Calculations on MnIn2SbO8 (#65) with r²SCAN+U yield an absorption of a small sphere in water (400 to 700 nm) of 5.6 μm²/μm³ and an absorption of a small sphere in water (700 to 1350 nm) of 3.7 μm²/μm³.